Calculations on rhombohedral NaNdS$_{2}$ [#166] (at T = 600 K) with DFT-r2SCAN yield a lattice thermal conductivity κ$_{L}$ in the a direction of 1.9 W/(m K), a b-axis lattice thermal conductivity of 1.9 W/(m K) and a κ$_{ph}$ ∥ c of 0.87 W/(m K).
With r²SCAN + SOC, we obtain for Hf3PN6 [Cmc21] (remark: The undoped crystal's own electrons and holes change the coefficient by 10 μV/K or more up to 10²¹ per cm³ at 300 K, up to 10²¹ at 600 K and up to 10²¹ at 900 K, and the second set's often at heavier doping and lower temperature too. Those values, of which some even have their sign reversed, hang on the overlap, and on giving electrons and holes the same relaxation time. r2SCAN can close a real gap. HSE06 gives these bands no gap) a relaxation-time-normalized electrical conductivity of the undoped crystal parallel to the a axis at 300 K of 3.6 ×10¹⁸ per Ω m s, a relaxation-time-normalized electrical conductivity of the undoped crystal parallel to the a axis at 600 K of 4.3 ×10¹⁸ per Ω m s, a relaxation-time-normalized electrical conductivity of the undoped crystal parallel to the a axis at 900 K of 5.3 ×10¹⁸ per Ω m s, an intrinsic electrical conductivity in the b direction divided by the relaxation time at 300 K of 4.2 ×10¹⁸ per Ω m s, an intrinsic electrical conductivity in the b direction divided by the relaxation time at 600 K of 4.4 ×10¹⁸ per Ω m s and an intrinsic electrical conductivity in the b direction divided by the relaxation time at 900 K of 4.7 ×10¹⁸ per Ω m s.
Calculations on free holes in orthorhombic La$_{2}$Ru$_{3}$Ge$_{5}$ [#72] with r²SCAN + SOC (remark: The undoped crystal's own electrons and holes change the coefficient by 10 μV/K or more up to 10²¹ per cm³ at 300 K, up to 10²¹ at 600 K and up to 10²¹ at 900 K, and the second set's often at heavier doping and lower temperature too. Those values hang on the overlap, and on giving electrons and holes the same relaxation time. HSE06 gives these bands no gap) yield a 600 K Seebeck coefficient when doped to 1e+18 carriers per cubic centimeter of 5 μV/K, a 600 K Seebeck coefficient when doped to 1e+19 carriers per cubic centimeter of 5 μV/K, a 600 K Seebeck coefficient when doped to 1e+20 carriers per cubic centimeter of 9 μV/K and a 600 K Seebeck coefficient when doped to 1e+21 carriers per cubic centimeter of 23 μV/K.
Calculations on tetragonal MnAlSi [#107] with DFT-r2SCAN yield a phonon cutoff frequency of 528 1/cm, a phonon band center of 320 1/cm, a Debye temperature from the mean phonon frequency of 615 K, a largest gap in the vibrational density of states (VDOS) of 0 1/cm, a zero-point vibrational energy (ZPVE) of 59.6 meV per atom and a c$_{V}$(298 K) of 0.554 kJ/(kg K).
Calculations on orthorhombic Ti$_{5}$B$_{6}$ [#65] with DFT-r2SCAN yield an a-axis thermal pressure coefficient at 300 K of 3.7 MPa/K, a temperature derivative of thermal pressure in the b direction at 300 K of 4.0 MPa/K and a thermal pressure coefficient along the c axis at 300 K of 3.7 MPa/K.
Calculations on BiFeSbO6 [P312] (at 300 K) with r²SCAN+U yield a cubic anharmonic force as a percentage of the harmonic force at classical thermal displacements of 16, a four-phonon share of heat-carrying phonon scattering in per cent of 4 and a wave-like tunneling share of κ$_{L}$ in percent of 4.
Calculations on ferroelectric LiNbO$_{3}$ [#161] with DFT-r2SCAN yield a phonon free energy F$_{ph}$(50 K) of 70 meV per atom, a phonon free energy F$_{ph}$(100 K) of 69 meV per atom, a phonon free energy F$_{ph}$(200 K) of 62 meV per atom, a phonon free energy F$_{ph}$(298 K) of 47 meV per atom, a phonon free energy F$_{ph}$(600 K) of -32 meV per atom and a phonon free energy F$_{ph}$(1000 K) of -192 meV per atom.
With r²SCAN + SOC, we obtain for free holes in tetragonal Ba$_{2}$HfTiO$_{6}$ [#99] a 600 K Seebeck coefficient when doped to 1e+18 carriers per cubic centimeter of 724 μV/K, a 600 K Seebeck coefficient when doped to 1e+19 carriers per cubic centimeter of 526 μV/K, a 600 K Seebeck coefficient when doped to 1e+20 carriers per cubic centimeter of 329 μV/K and a 600 K Seebeck coefficient when doped to 1e+21 carriers per cubic centimeter of 144 μV/K.